Calculated properties

When Ga2Al2Sb3As (Fmm2, no. 42) is calculated with PBEsol, the enthalpy of formation is -0.16 eV atom⁻¹.

We ran LDA on tungsten molybdenum platinum telluride (W2MoPtTe8) (Pm, no. 6) (remark: doubtful: it includes the strain energy of another functional's geometry) and found that its enthalpy of formation is -0.08 eV atom⁻¹.

We ran WC on Li2SiGeO5 (Cc) (remark: doubtful: it includes the strain energy of another functional's geometry) and found that its enthalpy of formation is -2.17 eV atom⁻¹.

We ran PET-MAD-S 1.6+D3(BJ) (machine-learned potential) on zirconium titanium chloride (ZrTiCl8) (P2, no. 3) and found that its enthalpy of formation is -2.02 eV atom⁻¹.

We ran LDA on WMoO6 (Pmc21) (remark: doubtful: it includes the strain energy of another functional's geometry) and found that its enthalpy of formation is -2.33 eV atom⁻¹.

We ran LDA on a sheet of HfZrVSe6 (remark: doubtful: it includes the strain energy of another functional's geometry) and found that its enthalpy of formation is -1.04 eV atom⁻¹.

When SnSi2O6 (C2) is calculated with PBE, the enthalpy of formation is -2.30 eV atom⁻¹.

When MoCoSi (F-43m) is calculated with PBEsol (remark: doubtful: it includes the strain energy of another functional's geometry), the enthalpy of formation is -0.24 eV atom⁻¹.